HSE run on stibnite (antimony trisulfide) finished: calculated band gap = 1.90 eV [experimental value: band gap = 1.72 eV (stibnite)]
r2SCAN+rVV10 run on orthorhombic Li2PdPt intermetallic [Pnma] finished: ρ_calc = 9.72 g/cm³, energy relative to competing phases = 2 meV per atom, cohesive energy = 3.94 eV per atom, D(E_F) = 0.29 per eV per atom
PBEsol with the coupling to phonons run on Ac2MgTl [Fm-3m] finished: electronic specific heat coefficient γ = 14.31 mJ/(mol K²)
r2SCAN+rVV10 run on LiSrP [P-6m2] (remark: without LO-TO splitting) finished: highest-frequency Γ mode without LO–TO splitting = 433 cm^-1
HSE run on triclinic Tl2Se3(PF6)2 [P1] finished: V/N = 20.9 Å³ per atom
GGA-PBEsol run on orthorhombic lutetium gallium carbide LuGaC [Cmcm] finished: electrical resistivity of a square nanowire 8 nm wide at 300 K = 38.6 μΩ-cm
r²SCAN run on orthorhombic lanthanum palladium germanide La2Pd3Ge5 [Ibam] finished: ρ_calc = 8.15 g/cm³, energy relative to competing phases = -24 meV per atom, cohesive energy = 4.78 eV per atom, D(E_F) = 0.36 per eV per atom
optB86b-vdW run on trigonal Ge2Sb2Se5 [P-3m1] finished: V/N = 25.3 Å³ per atom